Simulation summary

Ti<sub>8</sub>Ag<sub>4</sub>Al<sub>19</sub>Fe intermetallic (I4/mmm) / rMS-RPBEl / DOS within ~0.4 eV of E<sub>F</sub> 0.442 states/eV per atom / spin polarization near the Fermi level -3.42 % / largest on-site spin moment 2.379 μB
hafnium zirconium carbide Hf<sub>2</sub>ZrC<sub>3</sub> (C2/m), neutral carbon-site vacancy (VC) (next to 3 Hf and 3 Zr), 24-atom simulation cell / r²SCAN+SOC / DOS within ~0.4 eV of E<sub>F</sub> 0.193 states/eV per atom
NiCo<sub>2</sub>S<sub>4</sub> (nickel cobalt sulfide) (I4<sub>1</sub>/amd), palladium-for-nickel substitution (PdNi), substituted fraction x = 1/4 / DFT-PBEsol / DOS within ~0.4 eV of E<sub>F</sub> 0.538 states/eV per atom
Mn<sub>2</sub>Hg<sub>5</sub> intermetallic (P4/mbm) / hybrid DFT (HSE06) / DOS within ~0.4 eV of E<sub>F</sub> 0.327 states/eV per atom / spin polarization near the Fermi level -16.60 % / largest on-site spin moment 4.487 μB; vs experiment: ordered moment 4.5 μB (tetragonal, for Mn, 4.2 K)
ScRhGaAl<sub>4</sub> intermetallic (P4/mmm), neutral gallium self-interstitial (Ga<sub>i</sub>), 28-atom simulation cell / hybrid DFT (HSE06) (remark: doubtful: a label or description may not fit the structure that was computed) / DOS within ~0.4 eV of E<sub>F</sub> 0.294 states/eV per atom
Ti2MoRu (P4/mmm), neutral Ti vacancy, 32-atom cell / r²SCAN+rVV10 / DOS within ~0.4 eV of E<sub>F</sub> 0.751 states/eV per atom
MgLaSn intermetallic (P6<sub>3</sub>/mmc), neutral carbon interstitial defect (C<sub>i</sub>), 36-atom simulation cell / hybrid DFT (HSE06) / DOS within ~0.4 eV of E<sub>F</sub> 0.391 states/eV per atom
B2 ruthenium aluminide (Pm-3m) / AM05 / DOS within ~0.4 eV of E<sub>F</sub> 0.757 states/eV per atom
tantalum niobium nitride Ta<sub>3</sub>Nb<sub>5</sub>N<sub>8</sub> (P-6m2), molybdenum-for-tantalum substitution (MoTa) (site 1 of 2), 16.7% Mo doping / DFT (r2SCAN) / DOS within ~0.4 eV of E<sub>F</sub> 0.211 states/eV per atom
Ti3SnC (C2/m), W substituting for Ti (site 2 of 2), 1 in 18 / hybrid DFT (HSE06) / DOS within ~0.4 eV of E<sub>F</sub> 0.537 states/eV per atom
platinum telluride Pt<sub>2</sub>Te<sub>3</sub> (C2/m), bismuth-for-platinum substitution (BiPt) (next to 6 Te), substituted fraction x = 1/12 / DFT-PBEsol / DOS within ~0.4 eV of E<sub>F</sub> 0.407 states/eV per atom
TiCu4 (I4/m), Mg substituting for Ti, 1 in 6 / r²SCAN+SOC / DOS within ~0.4 eV of E<sub>F</sub> 0.331 states/eV per atom
TaNb<sub>2</sub>MoCo<sub>12</sub> intermetallic (I4mm) / r²SCAN+rVV10 / DOS within ~0.4 eV of E<sub>F</sub> 0.789 states/eV per atom
PtAs (P-3m1), neutral Pt vacancy, 36-atom cell / DFT (r2SCAN) / DOS within ~0.4 eV of E<sub>F</sub> 0.403 states/eV per atom
titanium gold zinc carbide Ti<sub>4</sub>AuZnC<sub>2</sub> (P-6m2), nitrogen-for-carbon substitution (NC), substituted fraction x = 1/8 / DFT-PBEsol / DOS within ~0.4 eV of E<sub>F</sub> 0.690 states/eV per atom
C14 HfMn2 (P63/mmc), Ti substituting for Hf, 1 in 12 / r²SCAN+rVV10 (remark: doubtful) / DOS within ~0.4 eV of E<sub>F</sub> 0.749 states/eV per atom / spin polarization near the Fermi level -23.70 % / M<sub>tot</sub> per cell 58.78 μB / largest on-site spin moment 3.265 μB
titanium nickel silicide TiNiSi<sub>4</sub> (C2/m), neutral boron interstitial defect (B<sub>i</sub>), 36-atom simulation cell / DFT (r2SCAN) / DOS within ~0.4 eV of E<sub>F</sub> 0.288 states/eV per atom
lanthanum tin germanide La<sub>5</sub>SnGe<sub>2</sub> (Fmmm), neutral tin-site vacancy (VSn), 32-atom simulation cell / DFT (r2SCAN) / DOS within ~0.4 eV of E<sub>F</sub> 1.074 states/eV per atom
titanium manganese selenide Ti<sub>4</sub>MnSe<sub>8</sub> (R-3m), antimony-for-selenium substitution (SbSe) (3-fold site), substituted fraction x = 1/16 / DFT-PBEsol / DOS within ~0.4 eV of E<sub>F</sub> 0.558 states/eV per atom / spin polarization near the Fermi level -0.84 % / M<sub>tot</sub> per cell 8.781 μB / largest on-site spin moment 4.022 μB
Sc<sub>4</sub>SiAsS<sub>2</sub> (P2/m), neutral arsenic-site vacancy (VAs), 32-atom simulation cell / DFT-PBEsol / DOS within ~0.4 eV of E<sub>F</sub> 0.356 states/eV per atom
TiRhPdCu intermetallic (Pmmm) / DFT (r2SCAN) / DOS within ~0.4 eV of E<sub>F</sub> 0.376 states/eV per atom
lanthanum uranium arsenide LaUAs<sub>2</sub> (P4/mmm) / DFT-PBEsol / DOS within ~0.4 eV of E<sub>F</sub> 1.791 states/eV per atom / spin polarization near the Fermi level 79.46 % / highest phonon frequency at q = 0 for the cell used in the calculation 215.6 cm⁻¹ / largest on-site spin moment 2.079 μB / mixing energy relative to UAs and LaAs in the Fm-3m structure 69.94 meV atom⁻¹
titanium vanadium sulfide TiVS<sub>4</sub> (I4<sub>1</sub>md) / DFT (LDA) / DOS within ~0.4 eV of E<sub>F</sub> 0.613 states/eV per atom
MoSnSe<sub>3</sub>Te (P3m1) / DFT (LDA) / DOS within ~0.4 eV of E<sub>F</sub> 0.267 states/eV per atom